amorphous Si3N4 surface with 4.3 NH2 nm⁻² and 4.3 NH nm⁻², reaction N-H* + HBpin → N-B(pin)* + H2 (HBpin = pinacolborane), supercell area 1.16 nm², p_gas = 10 Pa; transition-state theory on optB88-vdW//r2SCAN+rVV10 (remark: not checked against measurements; its edge-sharing tetrahedra may be unusually reactive; one patch of a glass that a learned potential made; the slab has a lower form); Arrhenius activation energy for product desorption into the gas phase at 250 °C 0.00 eV; log10 k in s⁻¹ for the product desorption step at 250 °C 12.3
cubic RuSi (ruthenium monosilicide) in Pm-3m, isolated 0.41 nm thick (110) slab, 2 ML, T = 300 K, I ∥ [1-10]; RPBE on rescaled r2SCAN geometries (remark: not checked against measurements); ballistic conductance per unit width 5.29 G₀/nm; conductance per unit cross-section in the ballistic limit 0.982 ×10¹⁵ S/m²; area-normalized ballistic conductance relative to bulk 2.23; conductivity ratio σ/σ_bulk assuming equal, constant relaxation times 1.09
amorphous-phase InGaZnO4, In atom (bonded to 6 O; 3.94 Å from the defect) at interstitial H (charge -1; as H on metal; nearest metals Zn at 1.7 Å, In at 1.9 Å, Zn at 2.4 Å, In at 3.1 Å and Ga at 3.5 Å); r²SCAN (remark: such values missed their lab check, which had only other elements; a learned potential made the glass; usually not the lowest form at this charge); ¹¹⁵In quadrupole coupling C_Q (eQV_zz/h) -153 MHz; quadrupolar asymmetry 0.53
cyclo[C(CHCH2)CH(O)CHCHCHCH]* + O* → cyclo[C(CHCH)CH(O)CHCHCHCH]* + OH* on Ru(10-15); harmonic transition-state theory on r2SCAN+rVV10//rev-vdW-DF2 (remark: the same calculation in rev-vdW-DF2 missed its lab check on barriers); log₁₀(k1/s⁻¹), forward step, per site with θ = 1 for each adsorbed reactant, T = 200 °C -3.9; log₁₀(k1/s⁻¹), forward step, per site with θ = 1 for each adsorbed reactant, T = 300 °C -1.0; log₁₀(k1/s⁻¹), forward step, per site with θ = 1 for each adsorbed reactant, T = 400 °C 1.0; log10(k_rev/s⁻¹) at 300 °C, per site at unit coverages -0.1